Relaxed structures from a DFT study of Rh(cyclo[CCH2CH2CHCHCH2CH2CH])Cp adsorbed on Rh(100)

They can include metastable forms and reference structures, such as a clean host or a free molecule. Learned potentials proposed many of the starting structures, and made any amorphous part.

A slab (C13H16Rh126), relaxed in rev-vdW-DF2 with the first 75 atoms held:
155
Lattice="13.4753 0 0 0 13.4753 0 0 0 27.5" pbc="T T F"
Rh 0 0 6
Rh 2.695 0 6
Rh 5.39 0 6
Rh 8.085 0 6
Rh 10.78 0 6
Rh 0 2.695 6
Rh 2.695 2.695 6
Rh 5.39 2.695 6
Rh 8.085 2.695 6
Rh 10.78 2.695 6
Rh 0 5.39 6
Rh 2.695 5.39 6
Rh 5.39 5.39 6
Rh 8.085 5.39 6
Rh 10.78 5.39 6
Rh 0 8.085 6
Rh 2.695 8.085 6
Rh 5.39 8.085 6
Rh 8.085 8.085 6
Rh 10.78 8.085 6
Rh 0 10.78 6
Rh 2.695 10.78 6
Rh 5.39 10.78 6
Rh 8.085 10.78 6
Rh 10.78 10.78 6
Rh 1.348 1.348 7.906
Rh 4.043 1.348 7.906
Rh 6.738 1.348 7.906
Rh 9.433 1.348 7.906
Rh 12.128 1.348 7.906
Rh 1.348 4.043 7.906
Rh 4.043 4.043 7.906
Rh 6.738 4.043 7.906
Rh 9.433 4.043 7.906
Rh 12.128 4.043 7.906
Rh 1.348 6.738 7.906
Rh 4.043 6.738 7.906
Rh 6.738 6.738 7.906
Rh 9.433 6.738 7.906
Rh 12.128 6.738 7.906
Rh 1.348 9.433 7.906
Rh 4.043 9.433 7.906
Rh 6.738 9.433 7.906
Rh 9.433 9.433 7.906
Rh 12.128 9.433 7.906
Rh 1.348 12.128 7.906
Rh 4.043 12.128 7.906
Rh 6.738 12.128 7.906
Rh 9.433 12.128 7.906
Rh 12.128 12.128 7.906
Rh 0 0 9.811
Rh 2.695 0 9.811
Rh 5.39 0 9.811
Rh 8.085 0 9.811
Rh 10.78 0 9.811
Rh 0 2.695 9.811
Rh 2.695 2.695 9.811
Rh 5.39 2.695 9.811
Rh 8.085 2.695 9.811
Rh 10.78 2.695 9.811
Rh 0 5.39 9.811
Rh 2.695 5.39 9.811
Rh 5.39 5.39 9.811
Rh 8.085 5.39 9.811
Rh 10.78 5.39 9.811
Rh 0 8.085 9.811
Rh 2.695 8.085 9.811
Rh 5.39 8.085 9.811
Rh 8.085 8.085 9.811
Rh 10.78 8.085 9.811
Rh 0 10.78 9.811
Rh 2.695 10.78 9.811
Rh 5.39 10.78 9.811
Rh 8.085 10.78 9.811
Rh 10.78 10.78 9.811
Rh 1.346 1.342 11.732
Rh 4.034 1.34 11.738
Rh 6.753 1.332 11.74
Rh 12.135 1.347 11.734
Rh 9.452 1.35 11.731
Rh 1.35 4.044 11.722
Rh 4.043 4.039 11.727
Rh 6.736 4.042 11.723
Rh 9.433 4.048 11.726
Rh 12.127 4.052 11.721
Rh 1.348 6.734 11.722
Rh 4.043 6.738 11.728
Rh 6.736 6.734 11.723
Rh 9.435 6.74 11.729
Rh 12.126 6.74 11.726
Rh 1.353 9.427 11.719
Rh 4.024 9.436 11.734
Rh 6.731 9.429 11.717
Rh 9.446 9.439 11.742
Rh 12.137 9.439 11.736
Rh 1.335 12.129 11.738
Rh 4.022 12.128 11.748
Rh 6.719 12.121 11.718
Rh 9.431 12.124 11.74
Rh 12.123 12.131 11.752
Rh 5.398 0.007 13.543
Rh 0.004 2.717 13.547
Rh 2.696 2.705 13.549
Rh 8.084 2.716 13.548
Rh 10.788 2.718 13.549
Rh 0.004 8.074 13.547
Rh 2.69 8.072 13.547
Rh 8.038 10.733 13.533
Rh 5.389 10.767 13.543
Rh 8.045 0.021 13.592
Rh 13.472 0.075 13.596
Rh 5.392 2.698 13.554
Rh 0.001 5.392 13.554
Rh 2.693 5.388 13.556
Rh 5.389 5.388 13.553
Rh 8.085 5.394 13.554
Rh 10.783 5.398 13.558
Rh 5.389 8.082 13.552
Rh 8.081 8.071 13.551
Rh 10.783 8.085 13.557
Rh 13.465 10.743 13.581
Rh 2.685 0.021 13.678
Rh 10.756 0.049 13.675
Rh 2.673 10.753 13.672
Rh 10.71 10.782 13.704
H 8.355 12.642 15.145
C 9.51 12.981 15.288
Rh 12.288 12.064 15.408
C 10.221 11.689 15.457
C 1.855 10.932 15.745
C 3.219 11.384 15.664
C 3.214 12.855 15.666
C 1.844 13.294 15.746
H 4.078 10.799 16.007
C 0.967 12.109 16.014
H 4.068 13.444 16.013
H 1.575 0.807 16.124
H 8.863 1.37 16.141
H 11.205 1.741 16.131
H 1.59 9.944 16.124
C 9.472 0.504 16.45
H 10.323 9.801 16.493
C 9.898 10.804 16.652
H 8.802 10.678 16.753
C 10.845 1.014 16.889
C 11.938 0.005 17.108
H 0.716 12.104 17.089
H 12.921 0.473 17.237
H 8.932 0.041 17.295
C 11.815 12.162 17.582
H 10.721 1.6 17.822
C 10.525 11.433 17.919
H 12.7 11.73 18.059
H 9.816 12.117 18.409
H 10.743 10.637 18.647

A slab (C13H16Rh126), relaxed in rev-vdW-DF2 with the first 75 atoms held:
155
Lattice="13.4753 0 0 0 13.4753 0 0 0 27.5" pbc="T T F"
Rh 0 0 6
Rh 2.695 0 6
Rh 5.39 0 6
Rh 8.085 0 6
Rh 10.78 0 6
Rh 0 2.695 6
Rh 2.695 2.695 6
Rh 5.39 2.695 6
Rh 8.085 2.695 6
Rh 10.78 2.695 6
Rh 0 5.39 6
Rh 2.695 5.39 6
Rh 5.39 5.39 6
Rh 8.085 5.39 6
Rh 10.78 5.39 6
Rh 0 8.085 6
Rh 2.695 8.085 6
Rh 5.39 8.085 6
Rh 8.085 8.085 6
Rh 10.78 8.085 6
Rh 0 10.78 6
Rh 2.695 10.78 6
Rh 5.39 10.78 6
Rh 8.085 10.78 6
Rh 10.78 10.78 6
Rh 1.348 1.348 7.906
Rh 4.043 1.348 7.906
Rh 6.738 1.348 7.906
Rh 9.433 1.348 7.906
Rh 12.128 1.348 7.906
Rh 1.348 4.043 7.906
Rh 4.043 4.043 7.906
Rh 6.738 4.043 7.906
Rh 9.433 4.043 7.906
Rh 12.128 4.043 7.906
Rh 1.348 6.738 7.906
Rh 4.043 6.738 7.906
Rh 6.738 6.738 7.906
Rh 9.433 6.738 7.906
Rh 12.128 6.738 7.906
Rh 1.348 9.433 7.906
Rh 4.043 9.433 7.906
Rh 6.738 9.433 7.906
Rh 9.433 9.433 7.906
Rh 12.128 9.433 7.906
Rh 1.348 12.128 7.906
Rh 4.043 12.128 7.906
Rh 6.738 12.128 7.906
Rh 9.433 12.128 7.906
Rh 12.128 12.128 7.906
Rh 0 0 9.811
Rh 2.695 0 9.811
Rh 5.39 0 9.811
Rh 8.085 0 9.811
Rh 10.78 0 9.811
Rh 0 2.695 9.811
Rh 2.695 2.695 9.811
Rh 5.39 2.695 9.811
Rh 8.085 2.695 9.811
Rh 10.78 2.695 9.811
Rh 0 5.39 9.811
Rh 2.695 5.39 9.811
Rh 5.39 5.39 9.811
Rh 8.085 5.39 9.811
Rh 10.78 5.39 9.811
Rh 0 8.085 9.811
Rh 2.695 8.085 9.811
Rh 5.39 8.085 9.811
Rh 8.085 8.085 9.811
Rh 10.78 8.085 9.811
Rh 0 10.78 9.811
Rh 2.695 10.78 9.811
Rh 5.39 10.78 9.811
Rh 8.085 10.78 9.811
Rh 10.78 10.78 9.811
Rh 9.437 1.343 11.726
Rh 12.143 1.335 11.742
Rh 6.741 1.351 11.729
Rh 1.341 4.04 11.728
Rh 4.047 4.035 11.729
Rh 6.743 4.044 11.727
Rh 9.433 4.042 11.726
Rh 12.123 4.034 11.718
Rh 1.35 6.736 11.714
Rh 4.048 6.743 11.716
Rh 6.741 6.741 11.725
Rh 9.43 6.737 11.727
Rh 12.12 6.735 11.716
Rh 1.34 9.432 11.731
Rh 4.033 9.449 11.738
Rh 6.734 9.432 11.726
Rh 9.429 9.432 11.725
Rh 12.127 9.434 11.727
Rh 4.04 12.134 11.742
Rh 6.741 12.127 11.721
Rh 9.439 12.131 11.728
Rh 1.356 1.342 11.767
Rh 4.036 1.336 11.756
Rh 1.343 12.135 11.753
Rh 12.141 12.131 11.758
Rh 2.708 5.422 13.538
Rh 5.401 5.399 13.547
Rh 13.455 5.383 13.537
Rh 13.467 8.037 13.537
Rh 2.699 8.07 13.535
Rh 10.751 10.774 13.544
Rh 2.707 0.018 13.632
Rh 10.775 0.003 13.56
Rh 5.416 2.702 13.556
Rh 8.097 2.693 13.556
Rh 10.775 2.697 13.551
Rh 13.434 2.709 13.562
Rh 8.088 5.389 13.554
Rh 10.778 5.387 13.554
Rh 5.389 8.088 13.553
Rh 8.083 8.088 13.554
Rh 10.776 8.08 13.553
Rh 2.701 10.737 13.631
Rh 5.404 10.781 13.551
Rh 8.08 10.782 13.555
Rh 5.414 13.468 13.55
Rh 8.089 13.473 13.558
Rh 2.755 2.793 13.657
Rh 13.412 10.693 13.665
Rh 0.023 13.441 13.73
Rh 1.327 1.52 15.527
C 2.237 11.984 15.519
C 2.086 10.542 15.64
C 0.873 12.606 15.569
C 2.786 2.99 15.669
H 0.398 4.914 15.719
H 2.703 5.164 15.705
C 0.648 10.248 15.695
C 13.393 11.483 15.684
H 3.991 1.205 15.928
H 3.086 12.478 15.999
H 0.254 9.306 16.082
H 2.824 9.906 16.137
H 12.382 11.611 16.069
C 2.388 4.291 16.337
C 3.27 1.877 16.414
H 12.629 2.986 16.394
H 0.757 13.349 16.419
C 0.87 4.377 16.576
C 0.205 3.027 16.7
H 2.964 4.415 17.27
H 0.648 4.999 17.465
C 0.685 2.029 17.57
H 13.44 1.259 17.87
C 3.215 1.778 17.925
H 3.382 0.72 18.188
H 4.051 2.338 18.386
C 1.863 2.24 18.512
H 1.912 3.305 18.788
H 1.672 1.693 19.448

A slab (C13H16Rh126), relaxed in rev-vdW-DF2 with the first 75 atoms held:
155
Lattice="13.4753 0 0 0 13.4753 0 0 0 27.5" pbc="T T F"
Rh 0 0 6
Rh 2.695 0 6
Rh 5.39 0 6
Rh 8.085 0 6
Rh 10.78 0 6
Rh 0 2.695 6
Rh 2.695 2.695 6
Rh 5.39 2.695 6
Rh 8.085 2.695 6
Rh 10.78 2.695 6
Rh 0 5.39 6
Rh 2.695 5.39 6
Rh 5.39 5.39 6
Rh 8.085 5.39 6
Rh 10.78 5.39 6
Rh 0 8.085 6
Rh 2.695 8.085 6
Rh 5.39 8.085 6
Rh 8.085 8.085 6
Rh 10.78 8.085 6
Rh 0 10.78 6
Rh 2.695 10.78 6
Rh 5.39 10.78 6
Rh 8.085 10.78 6
Rh 10.78 10.78 6
Rh 1.348 1.348 7.906
Rh 4.043 1.348 7.906
Rh 6.738 1.348 7.906
Rh 9.433 1.348 7.906
Rh 12.128 1.348 7.906
Rh 1.348 4.043 7.906
Rh 4.043 4.043 7.906
Rh 6.738 4.043 7.906
Rh 9.433 4.043 7.906
Rh 12.128 4.043 7.906
Rh 1.348 6.738 7.906
Rh 4.043 6.738 7.906
Rh 6.738 6.738 7.906
Rh 9.433 6.738 7.906
Rh 12.128 6.738 7.906
Rh 1.348 9.433 7.906
Rh 4.043 9.433 7.906
Rh 6.738 9.433 7.906
Rh 9.433 9.433 7.906
Rh 12.128 9.433 7.906
Rh 1.348 12.128 7.906
Rh 4.043 12.128 7.906
Rh 6.738 12.128 7.906
Rh 9.433 12.128 7.906
Rh 12.128 12.128 7.906
Rh 0 0 9.811
Rh 2.695 0 9.811
Rh 5.39 0 9.811
Rh 8.085 0 9.811
Rh 10.78 0 9.811
Rh 0 2.695 9.811
Rh 2.695 2.695 9.811
Rh 5.39 2.695 9.811
Rh 8.085 2.695 9.811
Rh 10.78 2.695 9.811
Rh 0 5.39 9.811
Rh 2.695 5.39 9.811
Rh 5.39 5.39 9.811
Rh 8.085 5.39 9.811
Rh 10.78 5.39 9.811
Rh 0 8.085 9.811
Rh 2.695 8.085 9.811
Rh 5.39 8.085 9.811
Rh 8.085 8.085 9.811
Rh 10.78 8.085 9.811
Rh 0 10.78 9.811
Rh 2.695 10.78 9.811
Rh 5.39 10.78 9.811
Rh 8.085 10.78 9.811
Rh 10.78 10.78 9.811
Rh 1.351 1.348 11.73
Rh 12.152 1.331 11.749
Rh 6.74 1.358 11.721
Rh 9.445 1.353 11.72
Rh 1.346 4.043 11.72
Rh 4.047 4.046 11.729
Rh 9.438 4.046 11.726
Rh 12.128 4.035 11.729
Rh 6.74 4.05 11.727
Rh 1.348 6.734 11.726
Rh 4.036 6.743 11.731
Rh 6.735 6.74 11.728
Rh 9.431 6.734 11.729
Rh 12.124 6.731 11.725
Rh 1.348 9.424 11.729
Rh 6.728 9.43 11.722
Rh 9.426 9.425 11.716
Rh 12.119 9.424 11.726
Rh 1.371 12.13 11.746
Rh 6.729 12.12 11.735
Rh 9.431 12.131 11.717
Rh 12.129 12.126 11.733
Rh 4.032 1.341 11.753
Rh 4.025 9.452 11.751
Rh 4.037 12.133 11.786
Rh 8.119 0.013 13.539
Rh 2.687 2.713 13.55
Rh 8.096 2.706 13.548
Rh 13.468 8.062 13.545
Rh 8.085 10.763 13.543
Rh 10.746 10.771 13.537
Rh 13.449 10.761 13.544
Rh 10.774 13.473 13.543
Rh 2.703 0.013 13.635
Rh 5.49 0.081 13.645
Rh 0.007 2.707 13.553
Rh 5.398 2.725 13.552
Rh 10.785 2.691 13.556
Rh 0.002 5.385 13.556
Rh 2.692 5.389 13.558
Rh 5.388 5.403 13.557
Rh 8.083 5.393 13.555
Rh 10.782 5.387 13.556
Rh 2.686 8.077 13.56
Rh 5.389 8.087 13.551
Rh 8.08 8.085 13.555
Rh 10.774 8.084 13.553
Rh 5.388 10.746 13.576
Rh 0.009 0.001 13.673
Rh 2.619 10.738 13.77
Rh 4.095 12.199 15.429
C 0.095 11.118 15.582
C 13.267 12.562 15.623
C 5.645 0.134 15.657
H 7.501 11.15 15.7
C 1.556 10.971 15.761
C 1.027 13.291 15.757
H 7.804 13.444 15.755
H 3.893 1.389 15.921
H 12.885 10.389 16.033
H 12.3 12.936 15.972
C 2.085 12.303 16.143
H 1.057 0.831 16.156
H 5.511 9.934 16.271
H 1.922 10.075 16.273
C 4.54 0.637 16.392
C 6.907 13.139 16.353
C 6.938 11.612 16.546
C 5.566 10.98 16.598
H 2.309 12.425 17.216
H 7.02 0.201 17.311
C 4.55 11.458 17.447
H 7.513 11.347 17.454
H 3.752 10.751 17.698
C 4.422 0.527 17.899
H 3.382 0.774 18.165
H 5.044 1.297 18.393
C 4.774 12.595 18.442
H 5.824 12.57 18.771
H 4.174 12.401 19.344

A slab (C13H16Rh126), relaxed in rev-vdW-DF2 with the first 75 atoms held:
155
Lattice="13.4753 0 0 0 13.4753 0 0 0 27.5" pbc="T T F"
Rh 0 0 6
Rh 2.695 0 6
Rh 5.39 0 6
Rh 8.085 0 6
Rh 10.78 0 6
Rh 0 2.695 6
Rh 2.695 2.695 6
Rh 5.39 2.695 6
Rh 8.085 2.695 6
Rh 10.78 2.695 6
Rh 0 5.39 6
Rh 2.695 5.39 6
Rh 5.39 5.39 6
Rh 8.085 5.39 6
Rh 10.78 5.39 6
Rh 0 8.085 6
Rh 2.695 8.085 6
Rh 5.39 8.085 6
Rh 8.085 8.085 6
Rh 10.78 8.085 6
Rh 0 10.78 6
Rh 2.695 10.78 6
Rh 5.39 10.78 6
Rh 8.085 10.78 6
Rh 10.78 10.78 6
Rh 1.348 1.348 7.906
Rh 4.043 1.348 7.906
Rh 6.738 1.348 7.906
Rh 9.433 1.348 7.906
Rh 12.128 1.348 7.906
Rh 1.348 4.043 7.906
Rh 4.043 4.043 7.906
Rh 6.738 4.043 7.906
Rh 9.433 4.043 7.906
Rh 12.128 4.043 7.906
Rh 1.348 6.738 7.906
Rh 4.043 6.738 7.906
Rh 6.738 6.738 7.906
Rh 9.433 6.738 7.906
Rh 12.128 6.738 7.906
Rh 1.348 9.433 7.906
Rh 4.043 9.433 7.906
Rh 6.738 9.433 7.906
Rh 9.433 9.433 7.906
Rh 12.128 9.433 7.906
Rh 1.348 12.128 7.906
Rh 4.043 12.128 7.906
Rh 6.738 12.128 7.906
Rh 9.433 12.128 7.906
Rh 12.128 12.128 7.906
Rh 0 0 9.811
Rh 2.695 0 9.811
Rh 5.39 0 9.811
Rh 8.085 0 9.811
Rh 10.78 0 9.811
Rh 0 2.695 9.811
Rh 2.695 2.695 9.811
Rh 5.39 2.695 9.811
Rh 8.085 2.695 9.811
Rh 10.78 2.695 9.811
Rh 0 5.39 9.811
Rh 2.695 5.39 9.811
Rh 5.39 5.39 9.811
Rh 8.085 5.39 9.811
Rh 10.78 5.39 9.811
Rh 0 8.085 9.811
Rh 2.695 8.085 9.811
Rh 5.39 8.085 9.811
Rh 8.085 8.085 9.811
Rh 10.78 8.085 9.811
Rh 0 10.78 9.811
Rh 2.695 10.78 9.811
Rh 5.39 10.78 9.811
Rh 8.085 10.78 9.811
Rh 10.78 10.78 9.811
Rh 1.349 1.341 11.704
Rh 4.04 1.345 11.732
Rh 6.735 1.343 11.739
Rh 12.117 1.341 11.717
Rh 4.049 4.036 11.729
Rh 9.424 4.038 11.749
Rh 1.353 4.05 11.71
Rh 12.128 4.057 11.713
Rh 1.347 6.74 11.726
Rh 4.043 6.739 11.723
Rh 6.743 6.727 11.724
Rh 9.441 6.733 11.737
Rh 12.125 6.738 11.738
Rh 1.345 9.432 11.729
Rh 4.039 9.431 11.726
Rh 6.739 9.428 11.723
Rh 9.437 9.431 11.732
Rh 12.123 9.431 11.736
Rh 1.344 12.12 11.72
Rh 4.048 12.129 11.733
Rh 6.743 12.124 11.744
Rh 12.116 12.129 11.732
Rh 9.417 1.349 11.756
Rh 6.738 4.027 11.752
Rh 9.428 12.146 11.761
Rh 0.024 2.683 13.505
Rh 2.654 2.698 13.533
Rh 5.381 5.41 13.547
Rh 5.386 10.756 13.547
Rh 2.66 13.471 13.538
Rh 13.469 13.462 13.54
Rh 10.803 0.032 13.605
Rh 10.879 2.764 13.59
Rh 0.025 5.407 13.551
Rh 2.7 5.391 13.553
Rh 8.072 5.408 13.555
Rh 2.696 8.083 13.554
Rh 5.394 8.081 13.554
Rh 8.086 8.082 13.557
Rh 10.778 8.075 13.565
Rh 13.473 8.092 13.557
Rh 2.692 10.778 13.553
Rh 8.082 10.751 13.551
Rh 10.782 10.78 13.566
Rh 13.472 10.782 13.556
Rh 8.106 13.436 13.644
Rh 5.336 13.454 13.615
Rh 8.004 2.634 13.662
Rh 5.295 2.732 13.676
Rh 10.801 5.372 13.681
C 10.876 4.036 15.291
C 6.679 0.303 15.51
Rh 9.627 1.704 15.539
H 8.738 4.201 15.459
C 5.241 0.52 15.639
C 7.357 1.631 15.578
C 5.009 1.969 15.698
H 13.238 2.18 15.664
C 6.277 2.646 15.654
H 12.97 4.48 15.67
C 9.629 3.805 16
H 7.143 12.9 15.968
H 4.103 2.4 16.129
H 6.442 3.645 16.058
H 4.58 13.284 16.142
C 12.114 3.969 16.167
H 11.867 0.44 16.442
H 8.038 1.681 16.512
C 12.567 2.522 16.489
C 11.509 1.453 16.665
H 11.926 4.543 17.092
H 13.217 2.54 17.387
C 9.46 3.946 17.51
C 10.422 1.575 17.554
H 8.379 3.885 17.716
H 9.772 4.958 17.83
H 10.016 0.652 17.982
C 10.182 2.857 18.337
H 11.151 3.235 18.704
H 9.584 2.632 19.232

A slab (C13H16Rh126), relaxed in rev-vdW-DF2 with the first 75 atoms held:
155
Lattice="13.4753 0 0 0 13.4753 0 0 0 27.5" pbc="T T F"
Rh 0 0 6
Rh 2.695 0 6
Rh 5.39 0 6
Rh 8.085 0 6
Rh 10.78 0 6
Rh 0 2.695 6
Rh 2.695 2.695 6
Rh 5.39 2.695 6
Rh 8.085 2.695 6
Rh 10.78 2.695 6
Rh 0 5.39 6
Rh 2.695 5.39 6
Rh 5.39 5.39 6
Rh 8.085 5.39 6
Rh 10.78 5.39 6
Rh 0 8.085 6
Rh 2.695 8.085 6
Rh 5.39 8.085 6
Rh 8.085 8.085 6
Rh 10.78 8.085 6
Rh 0 10.78 6
Rh 2.695 10.78 6
Rh 5.39 10.78 6
Rh 8.085 10.78 6
Rh 10.78 10.78 6
Rh 1.348 1.348 7.906
Rh 4.043 1.348 7.906
Rh 6.738 1.348 7.906
Rh 9.433 1.348 7.906
Rh 12.128 1.348 7.906
Rh 1.348 4.043 7.906
Rh 4.043 4.043 7.906
Rh 6.738 4.043 7.906
Rh 9.433 4.043 7.906
Rh 12.128 4.043 7.906
Rh 1.348 6.738 7.906
Rh 4.043 6.738 7.906
Rh 6.738 6.738 7.906
Rh 9.433 6.738 7.906
Rh 12.128 6.738 7.906
Rh 1.348 9.433 7.906
Rh 4.043 9.433 7.906
Rh 6.738 9.433 7.906
Rh 9.433 9.433 7.906
Rh 12.128 9.433 7.906
Rh 1.348 12.128 7.906
Rh 4.043 12.128 7.906
Rh 6.738 12.128 7.906
Rh 9.433 12.128 7.906
Rh 12.128 12.128 7.906
Rh 0 0 9.811
Rh 2.695 0 9.811
Rh 5.39 0 9.811
Rh 8.085 0 9.811
Rh 10.78 0 9.811
Rh 0 2.695 9.811
Rh 2.695 2.695 9.811
Rh 5.39 2.695 9.811
Rh 8.085 2.695 9.811
Rh 10.78 2.695 9.811
Rh 0 5.39 9.811
Rh 2.695 5.39 9.811
Rh 5.39 5.39 9.811
Rh 8.085 5.39 9.811
Rh 10.78 5.39 9.811
Rh 0 8.085 9.811
Rh 2.695 8.085 9.811
Rh 5.39 8.085 9.811
Rh 8.085 8.085 9.811
Rh 10.78 8.085 9.811
Rh 0 10.78 9.811
Rh 2.695 10.78 9.811
Rh 5.39 10.78 9.811
Rh 8.085 10.78 9.811
Rh 10.78 10.78 9.811
Rh 1.349 1.349 11.725
Rh 4.045 1.349 11.725
Rh 6.738 1.347 11.728
Rh 9.431 1.351 11.723
Rh 12.13 1.35 11.726
Rh 1.346 4.048 11.727
Rh 4.043 4.043 11.727
Rh 6.734 4.041 11.726
Rh 9.431 4.036 11.723
Rh 12.13 4.042 11.723
Rh 4.031 6.743 11.736
Rh 6.744 6.739 11.726
Rh 9.433 6.727 11.715
Rh 12.129 6.741 11.738
Rh 1.345 9.428 11.738
Rh 4.051 9.432 11.734
Rh 6.746 9.438 11.729
Rh 9.437 9.419 11.726
Rh 1.346 12.125 11.747
Rh 4.052 12.132 11.729
Rh 6.745 12.13 11.729
Rh 9.437 12.13 11.729
Rh 12.146 12.126 11.747
Rh 1.336 6.749 11.759
Rh 12.138 9.437 11.759
Rh 10.78 0.032 13.542
Rh 2.695 5.364 13.548
Rh 5.41 8.083 13.535
Rh 5.417 10.786 13.55
Rh 0.004 0.018 13.558
Rh 2.702 0.019 13.55
Rh 8.081 0.005 13.553
Rh 0 2.694 13.559
Rh 2.695 2.693 13.556
Rh 5.39 2.695 13.555
Rh 8.085 2.69 13.556
Rh 10.783 2.703 13.554
Rh 5.39 5.391 13.556
Rh 8.083 5.369 13.55
Rh 10.773 5.374 13.552
Rh 13.466 5.374 13.559
Rh 8.077 8.044 13.567
Rh 10.766 8.011 13.567
Rh 2.726 10.786 13.574
Rh 8.109 10.76 13.632
Rh 10.742 10.839 13.574
Rh 5.391 13.474 13.555
Rh 2.737 8.051 13.674
Rh 13.469 8.113 13.688
Rh 0.06 10.781 13.695
H 8.816 8.216 15.364
C 10.219 10.771 15.54
C 0.651 8.723 15.618
Rh 11.705 9.413 15.587
C 0.952 10.192 15.591
C 2.427 10.332 15.603
C 8.792 10.405 15.62
C 1.941 8.016 15.71
C 2.996 8.984 15.688
H 4.012 8.797 16.038
H 2.03 7.002 16.102
C 8.441 9.014 16.094
H 2.898 11.173 16.124
H 7.353 8.9 16.215
H 8.2 11.17 16.161
H 11.625 12.314 16.169
H 13.329 8.329 16.308
H 0.389 10.87 16.251
C 10.663 11.88 16.488
H 9.921 12.701 16.517
C 9.16 8.616 17.403
C 10.673 8.669 17.373
H 11.16 7.7 17.532
H 8.848 7.591 17.659
C 11.435 9.82 17.695
C 10.824 11.201 17.873
H 12.429 9.668 18.133
H 8.781 9.276 18.205
H 9.834 11.118 18.355
H 11.451 11.82 18.531
